Computed values

matlockite-type SrFBr, under uniaxial strain of -2% in the [110] direction
functional: CHGNet 0.3.0+D3(BJ) (machine-learned potential)
energy difference ΔE with respect to the unstrained lattice: 1.127 meV atom⁻¹
stress along the uniaxial loading direction (positive for tension): -0.891 GPa

TaHfCN [#156]
functional: PW91
mean density of states in a window of roughly ±0.2 eV centred on E_F: 0.199 states/eV per atom
Fermi-surface average of v_F: 4.841 10⁵ m/s